Simulation summary

formula  space group  system  experiment  functional  remark  calculated smallest direct gap [eV]
Na2O  Pn-3m  -  -  HSEsol  -  1.811
orthorhombic Sb$_{2}$Te$_{3}$  Pnma, No. 62  ε_[001] = -2.4%, uniaxial  -  HSE06@PBE  doubtful: the step to a band edge, which was taken from another method's bands, may not hold here  0.661
AlGaMgO4  R3m  +2.4% biaxial strain in the (11-20) plane, other dimensions held  -  PBEsol  -  2.581
trigonal Ti$_{2}$SSe$_{3}$  P3m1, No. 156  same cell size and shape as Sn$_{2}$SSe$_{3}$  -  rSCAN  doubtful: the gap is so narrow that the bands may be crossed or inverted  0.122
zinc-blende SiC  -  applied [001]–[110] shear of +2.4%  unstrained SiC (cubic, F-43m): smallest direct gap 6.0 eV (300 K)  PBE+D4  -  4.611
zinc-blende ZnS  F-43m, No. 216  -  band gap 3.6 eV (β, 0 K)  B3LYP  -  3.626
In2GaAlO6  R3  +3% biaxial strain in the (11-20) plane  -  HSE06@PBE  -  3.492
In$_2$GaAlN$_4$  P3m1, trigonal  (0001) biaxial strain, ε = +1.6%  -  HSE06@PBE  -  1.528